Calculated properties

Crystal & Symmetry & Case & Functional & Remark & Result \\
\hline
MgMoN2 & P63/mmc & Sn substituting for Mg, 1 in 8 & hybrid DFT (HSE06) & doubtful: it includes the strain energy of another functional's geometry & energy of substitution 6.43 eV \\
V4Co5Sb5 & I-4 & neutral Sb-on-V antisite, 28-atom cell, from the pure elements & SOGGA11 & doubtful: it includes the strain energy of another functional's geometry & ΔEf 2.37 eV \\
Cu3AsS4 & P-43m & neutral Zn interstitial defect (Zn_i), supercell size: 32 atoms & hybrid DFT (HSE06) & doubtful: a label or description may not fit the structure that was computed & density of states within about 0.4 eV of the Fermi energy 0.150 states/eV per atom \\
D019 WIr3(10-10) surface & - & 14.3 Å slab & hybrid DFT (HSE06) & doubtful: it includes the strain energy of another functional's geometry & surface energy 3.38 J/m^2 \\
gamma-Ge3N4 & Fd-3m & Re on the Ge site (Re_Ge) (6-fold site), 1/12 substitution & DFT (r2SCAN) & doubtful: differences from other cells or methods may come from unequal k-meshes, smearings or other settings & largest on-site spin moment 1.684 μB \\
TiPd6In & P4/mmm & - & r²SCAN+rVV10 & - & density of states within about 0.4 eV of the Fermi energy 0.469 states/eV per atom \\
Zr3Zn4In2 & C2/m & (010) surface, 4.4 Å film & DFT (PBEsol) & - & work function 4.31 eV \\
PdFeOTe & P4/nmm & - & HISS & - & largest on-site spin moment 3.657 μB \\
BaSrCdAs2(1 1 0) surface & Cmc2_1 & 8.7 Å slab & DFT (LDA) & - & ionization potential 3.17 eV \\
Ba2CdP2 & Cmc2_1 & - & hybrid DFT (HSE06) & - & calculated min. direct gap 1.306 eV \\
Mn3Fe4 & R3 & Cu on the Fe site (Cu_Fe) (site 2 of 2), 1/20 substitution & hybrid DFT (HSE06) & doubtful: it includes the strain energy of another functional's geometry & energy of substitution -11.53 eV \\
HfSn2S6 & C2/m & - & r²SCAN+D3(BJ) & - & average volume per atom 22.9 A^3/atom \\